DFT results

Calculations on monoclinic CdSnZn2O4 in P2/m, No. 10 with HSE06 yield a calculated direct band gap of 1.858 eV and a median of the energy distribution of optical transitions of 5.337 eV. With HLE16, we obtain for monoclinic Na2CaHfTe4 in P2/m, No. 10 (biaxially strained by +1% in the (010) plane) a calculated direct band gap of 0.576 eV. Calculations on wadsleyite-type Zn2SiO4 (biaxially strained by -1.5% in the (001) plane) with HSE06 yield a calculated direct band gap of 4.383 eV, an E_strain of 4.359 meV per atom and a mean biaxial stress (tension positive) of -4.672 GPa. In experiments on unstrained Zn2SiO4 (willemite, R-3), the band gap is 5.4 eV. Calculations on monoclinic PbSn2ZnS4 in P2/m, No. 10 (constrained to the PbSn2ZnSe4 lattice) with HSE06 yield a calculated direct band gap of 0.596 eV. With HSE12s, we obtain for monoclinic In2C3N6 in C2/m, No. 12 a calculated direct band gap of 2.741 eV. Calculations on calcite-type InBO3 (-1% uniaxial strain parallel to [1-100]) with HSE06@PBE yield a calculated direct band gap of 5.152 eV. With PBE0, we obtain for orthorhombic Mg2PSb3 in Cmc2_1, No. 36 a calculated direct band gap of 1.539 eV. With r2SCAN, we obtain for β-Ge3N4 in P6_3/m, No. 176 (shear strain of +2.4% between the [1-100] and [11-20] directions) a calculated direct band gap of 2.594 eV. Calculations on Lu8O8H7F in R3m (at 20 GPa) with HSE06 yield a calculated direct band gap of 4.375 eV and a harmonic mean of the directional hole effective masses of 1.119 mₑ. With LDA, we obtain for tetragonal BeGa2Te4 in I-4, No. 82 (biaxially strained by +1% in the (001) plane) a calculated direct band gap of 1.046 eV. With M06, we obtain for monoclinic Bi2WO6 in C2/m, No. 12 a calculated direct band gap of 3.907 eV. Calculations on B-type Sc2O3 in C2/m, No. 12 (under 3 GPa) with HSE12s yield a calculated direct band gap of 5.997 eV. In experiments on Sc2O3 (Ia-3) at ambient pressure, the band gap is 5.7 eV.